Simulation summary

Task: estimate the r²SCANh result for GaRuO4 (I41md, tetragonal).
Answer: max. atomic moment 1.50 Bohr magnetons, saturation magnetization 0.00 T and ferromagnetic stabilization energy relative to the lowest competing magnetic order -105 meV per magnetic atom

Task: estimate the r²SCAN result for MgFe3Al2 (P-3m1, trigonal).
Answer: max. atomic moment 2.81 Bohr magnetons, saturation magnetization 1.01 T, absolute spin polarisation at the Fermi level 41 % and ferromagnetic stabilization energy relative to the lowest competing magnetic order 4 meV per magnetic atom

Task: estimate the r²SCAN result for Y2Mn2Cm2O5Te2F2 (C2).
Answer: max. atomic moment 6.34 Bohr magnetons, saturation magnetization 0.00 T and ferromagnetic stabilization energy relative to the lowest competing magnetic order -121.2 meV per magnetic atom

Task: estimate the r²SCAN result for VWSi2 (Immm, orthorhombic).
Answer: max. atomic moment 0.78 Bohr magnetons, saturation magnetization 0.00 T, absolute spin polarisation at the Fermi level 0.00 % and ferromagnetic stabilization energy relative to the lowest competing magnetic order -17 meV per magnetic atom

Task: estimate the r²SCAN+U result for Li36Ni9Ge2O31 (C2, monoclinic) (remark: the magnetic order is undecided).
Answer: max. atomic moment 1.69 Bohr magnetons, saturation magnetization 0.30 T and ferromagnetic stabilization energy relative to the lowest competing magnetic order 0.0 meV per magnetic atom

Task: estimate the r²SCAN result for CsCoPdAs2 (I-4m2, tetragonal).
Answer: max. atomic moment 1.74 Bohr magnetons, saturation magnetization 0.00 T, absolute spin polarisation at the Fermi level 0.00 % and ferromagnetic stabilization energy relative to the lowest competing magnetic order -77 meV per magnetic atom

Task: estimate the r²SCAN result for MnAu6Zn (Cmcm).
Answer: max. atomic moment 4.35 Bohr magnetons, saturation magnetization 0.00 T, absolute spin polarisation at the Fermi level 0.00 % and ferromagnetic stabilization energy relative to the lowest competing magnetic order -58 meV per magnetic atom

Q: What does r²SCAN give for Mn2Ni2SbTe (F-43m, cubic)?
A: The max. atomic moment is 4.01 Bohr magnetons, the saturation magnetization is 1.00 T, the absolute spin polarisation at the Fermi level is 99 % and the ferromagnetic stabilization energy relative to the lowest competing magnetic order is 94 meV per magnetic atom.

Task: estimate the r²SCAN result for CuIn2GeO6 (P21/m, monoclinic) (remark: the magnetic order is undecided).
Answer: max. atomic moment 0.66 Bohr magnetons, saturation magnetization 0.03 T and ferromagnetic stabilization energy relative to the lowest competing magnetic order -8 meV per magnetic atom

Task: estimate the r²SCAN result for LiFe2Pd3Al6 (P-3m1).
Answer: max. atomic moment 1.92 Bohr magnetons, saturation magnetization 0.00 T, absolute spin polarisation at the Fermi level 0.00 % and ferromagnetic stabilization energy relative to the lowest competing magnetic order -75 meV per magnetic atom

Task: estimate the r²SCAN result for MnPd4 (I4/m, tetragonal).
Answer: max. atomic moment 4.21 Bohr magnetons, saturation magnetization 0.00 T, absolute spin polarisation at the Fermi level 0.00 % and ferromagnetic stabilization energy relative to the lowest competing magnetic order -38 meV per magnetic atom

Task: estimate the r²SCAN+U result for La2CuCrO6 (P-1, triclinic).
Answer: max. atomic moment 1.70 Bohr magnetons, saturation magnetization 0.00 T and ferromagnetic stabilization energy relative to the lowest competing magnetic order -192 meV per magnetic atom

Task: estimate the r²SCAN result for Th4PaPt4Cd (P4/m) (remark: the magnetic order is undecided).
Answer: max. atomic moment 0.76 Bohr magnetons, saturation magnetization 0.06 T, absolute spin polarisation at the Fermi level 2 % and ferromagnetic stabilization energy relative to the lowest competing magnetic order 3 meV per magnetic atom

Q: What does r²SCAN+U+rVV10 give for FeZrF7 (Cmme, orthorhombic)?
A: The max. atomic moment is 4.08 Bohr magnetons, the saturation magnetization is 0.00 T and the ferromagnetic stabilization energy relative to the lowest competing magnetic order is -47 meV per magnetic atom.

Q: What does r²SCAN give for RhRu2O6 (P21/c)?
A: The max. atomic moment is 0.69 Bohr magnetons, the saturation magnetization is 0.00 T, the absolute spin polarisation at the Fermi level is 0.00 % and the ferromagnetic stabilization energy relative to the lowest competing magnetic order is -35 meV per magnetic atom.

Task: estimate the r²SCAN+U result for Mn2TiO5 (Cc, monoclinic).
Answer: max. atomic moment 3.40 Bohr magnetons, saturation magnetization 1.11 T and ferromagnetic stabilization energy relative to the lowest competing magnetic order 6 meV per magnetic atom

Q: What does r²SCAN give for CrFeNi2 (P4/mmm, tetragonal)?
A: The max. atomic moment is 2.93 Bohr magnetons, the saturation magnetization is 0.00 T, the absolute spin polarisation at the Fermi level is 0.00 % and the ferromagnetic stabilization energy relative to the lowest competing magnetic order is -96 meV per magnetic atom.

Q: What does r²SCAN give for Y4AgGa3 (Imma) (remark: the magnetic order is undecided)?
A: The max. atomic moment is 0.11 Bohr magnetons, the saturation magnetization is 0.05 T and the absolute spin polarisation at the Fermi level is 24 %.

In the lab, CrS (C2/c) shows an ordered moment of 3.4 μB (for Cr, 77 K).
Q: What does r²SCAN give for CrS (Cmcm) (remark: the magnetic order is undecided)?
A: The max. atomic moment is 3.24 Bohr magnetons and the saturation magnetization is 0.00 T.

Task: estimate the r²SCAN+rVV10 result for HfTaMoSe6 (C2).
Answer: max. atomic moment 0.31 Bohr magnetons and saturation magnetization 0.00 T

Q: What does r²SCAN+U give for Ni2Al2O5 (C2/m, monoclinic)?
A: The max. atomic moment is 1.65 Bohr magnetons, the saturation magnetization is 0.00 T and the ferromagnetic stabilization energy relative to the lowest competing magnetic order is -76 meV per magnetic atom.

Task: estimate the r²SCAN+U result for Sr6BiFe(BO3)6 (R-3, rhombohedral) (remark: the magnetic order is undecided).
Answer: max. atomic moment 4.05 Bohr magnetons, saturation magnetization 0.15 T and ferromagnetic stabilization energy relative to the lowest competing magnetic order 0.0 meV per magnetic atom

Task: estimate the r²SCAN result for Rb7Mg3Os2Ta2O12F9 (P4/nmm, tetragonal).
Answer: max. atomic moment 1.15 Bohr magnetons, saturation magnetization 0.00 T and ferromagnetic stabilization energy relative to the lowest competing magnetic order -151 meV per magnetic atom

Q: What does HSE give for La2NiSnO6 (P21/c)?
A: The max. atomic moment is 1.72 Bohr magnetons, the saturation magnetization is 0.00 T and the ferromagnetic stabilization energy relative to the lowest competing magnetic order is -4 meV per magnetic atom.

Task: estimate the r²SCAN result for Sc2Fe3Si3 (P21/m, monoclinic) (remark: the magnetic order is undecided).
Answer: max. atomic moment 2.77 Bohr magnetons, saturation magnetization 0.55 T and absolute spin polarisation at the Fermi level 5 %

Task: estimate the r²SCAN result for CrIr (P-6m2, hexagonal).
Answer: max. atomic moment 2.74 Bohr magnetons, saturation magnetization 0.00 T, absolute spin polarisation at the Fermi level 0.00 % and ferromagnetic stabilization energy relative to the lowest competing magnetic order -302 meV per magnetic atom

Task: estimate the r²SCAN+rVV10 result for V3Te2Se (Pmma, orthorhombic).
Answer: max. atomic moment 2.50 Bohr magnetons, saturation magnetization 0.00 T and ferromagnetic stabilization energy relative to the lowest competing magnetic order -195 meV per magnetic atom

Task: estimate the r²SCAN+U result for KMoO2 (R-3m, rhombohedral).
Answer: max. atomic moment 1.78 Bohr magnetons, saturation magnetization 0.00 T and ferromagnetic stabilization energy relative to the lowest competing magnetic order -61 meV per magnetic atom

Task: estimate the r²SCAN result for ZrFeAl4 (P4/mmm, tetragonal) (remark: the magnetic order is undecided).
Answer: max. atomic moment 2.75 Bohr magnetons, saturation magnetization 0.31 T, absolute spin polarisation at the Fermi level 38 % and ferromagnetic stabilization energy relative to the lowest competing magnetic order 3 meV per magnetic atom

Task: estimate the r²SCAN result for Ti5Si2O (C2/m, monoclinic) (remark: the magnetic order is undecided).
Answer: max. atomic moment 0.54 Bohr magnetons, saturation magnetization 0.00 T, absolute spin polarisation at the Fermi level 0.00 % and ferromagnetic stabilization energy relative to the lowest competing magnetic order -2 meV per magnetic atom

Task: estimate the r²SCAN result for VNi9In2 (P4/mmm, tetragonal).
Answer: max. atomic moment 0.37 Bohr magnetons, saturation magnetization 0.12 T and absolute spin polarisation at the Fermi level 43 %

Task: estimate the r²SCAN result for ThMnZnSi (Cmcm, orthorhombic).
Answer: max. atomic moment 3.47 Bohr magnetons, saturation magnetization 0.00 T, absolute spin polarisation at the Fermi level 0.00 % and ferromagnetic stabilization energy relative to the lowest competing magnetic order -125.6 meV per magnetic atom